Calculated properties

One impact of a neutral 15 eV Ar atom on initially clean buckled-dimer Si(100)-p(2×2) with 10.2 Cl atoms added per nm² (impinging along the normal, aimed 0.1 Å from the highest Si, with the line 1.85 Å from an Cl atom 1.0 Å over the top and 0.10 Å from an Si atom in the top level, surface at 0 K, depths below the host's highest atom (above it negative)) was studied in r2SCAN molecular dynamics (remark: one trajectory, not a mean), where its increase in potential energy at t = 70.7 fs equals 8.23 eV, its increase in potential energy at t = 94.7 fs equals 8.44 eV, its increase in potential energy at t = 118.7 fs equals 7.52 eV, its increase in potential energy at t = 160.7 fs equals 8.55 eV and its increase in potential energy at t = 496.7 fs equals 6.59 eV. Within r2SCAN molecular dynamics, one impact of a neutral 25 eV Kr atom on monoclinic HfO₂(1̄11) after fluorination to a coverage of 18.3 F/nm² (impinging along the normal, aimed 0.1 Å from the highest Hf, with the line 0.54 Å from an F atom 1.8 Å over the top and 0.10 Å from an Hf atom in the top level, surface at 0 K, depths below the host's highest atom (above it negative)) (remark: one trajectory, not a mean) is found to have an increase in potential energy at t = 91.4 fs of 10.68 eV, an increase in potential energy at t = 125.5 fs of 14.27 eV, an increase in potential energy at t = 156.8 fs of 13.84 eV, an increase in potential energy at t = 210.2 fs of 10.37 eV, an increase in potential energy at t = 237.2 fs of 10.77 eV and an increase in potential energy at t = 279.2 fs of 9.29 eV.